[GGA-PBEsol] ZrZnGa (F-43m) (remark: doubtful): phonon-limited resistivity at 300 K = 107 μΩ cm
[SevenNet-0 (machine-learned potential)] EuPd2Pt2Ag (Imm2): lowest optical phonon at the zone centre (negative if imaginary) = 42.19 cm⁻¹
[GGA-PBEsol] Ga5AlN6 (Cmmm), +1% biaxial strain in the (001) plane (remark: without LO-TO splitting): highest zone-center phonon = 608 cm⁻¹
[GGA-PBEsol] SrCu2O2 (I41/amd), -0.8% uniaxial strain along [110]: lowest optical phonon at the zone centre (negative if imaginary) = 50.54 cm⁻¹, mean electronic relative permittivity = 6.285, long-wavelength refractive index (mean over directions) = 2.507
[RPA@r2SCAN] Li2MgZnH6 (R3) (remark: doubtful: the cell and its end members may not have kept one structure): energy of mixing from LiMgH3 and LiZnH3 in the R3c structure = 28.26 meV/atom
[M08-SO] NaK3TiS4 (P-43m), on the lattice of NaAg3TiS4: calculated band gap = 5.0 eV
[CAM-B3LYP] Cd4Zn2S3Se3 (P3m1): calculated band gap = 4.3 eV
[PBEsol+D3(BJ)] In2Al4Se3S3 (Cm) (remark: doubtful: it includes the strain energy of another functional's geometry): energy of mixing from InAl2S3 and InAl2Se3 in the C2/m structure = -6.206 meV/atom